Simulation summary

| formula | space group | case | method | calculated band-gap energy [eV] |
|---|---|---|---|---|
| NiPdSi2 | P21, #4 | - | r²SCAN+rVV10 | 0.00 |
| TaV2CN2 | Amm2 | on the lattice of TaW2CN2 | r²SCAN | 0.00 |